Simulation summary

WNbSSe3, sheet by GGA-PBEsol (remark: doubtful) => WF 5.4 eV
C, sheet, +2.4% biaxial strain in its plane by r²SCAN (remark: doubtful) => WF 4.5 eV
WNbS₂Te₂, two-dimensional crystal by GGA-PBEsol (remark: doubtful) => WF 4.9 eV
InSbTe3, sheet, +3% biaxial strain in its plane by GGA-PBEsol (remark: doubtful) => WF 5.1 eV
AlGaCdS₄, two-dimensional crystal by WC (remark: doubtful) => WF 6.5 eV
Fe₂SbPSe₆, two-dimensional crystal, lattice fixed to that of Mn₂SbPSe₆ by GGA-PBEsol (remark: doubtful) => WF 4.6 eV
hafnium silicon telluride, two-dimensional crystal, in-plane strain: +2%, biaxial by optB88-vdW => WF 5.1 eV
TiSnSSe3, sheet by GGA-PBEsol (remark: doubtful) => WF 5.7 eV